Calculated properties

crystal; symmetry; functional; result; experimental value
aluminum phosphate; P21; HSE06; "calculated minimum direct energy gap 7.44 eV; calculated Eg^SOC 7.44 eV"; AlPO4 (phase not stated): optical gap 8.1 eV
Fe2IrSi; F-43m; r2SCAN; "electron occupation of the 3d subshell per iron atom 6.8; normalized first moment of the occupied Fe 3d projected density of states about EF -2.79 eV; electron occupation of the 5d subshell per iridium atom 8.2; normalized first moment of the occupied Ir 5d projected density of states about EF -4.08 eV; electron occupation of the 3p subshell per silicon atom 3.1; normalized first moment of the occupied Si 3p projected density of states about EF -5.29 eV"; -
Y5In2Ge2; Cmce; r2SCAN; "unscreened free-carrier plasma energy ħω_p 2.21 eV; minimum unscreened plasma energy over polarizations 1.83 eV; lowest plasmon energy ħω_pl 13.53 eV; αs (opaque sample) 48 %; T_vis of a 10 nm film 34 %; bandwidth of hyperbolic dispersion 0.00 eV"; -
RbPuSnI6; P312; r2SCAN+rVV10; "magnitude of ms(Pu) with SOC 4.76 Bohr magnetons; net spin magnetisation including spin-orbit coupling 4.87 μB per formula unit"; -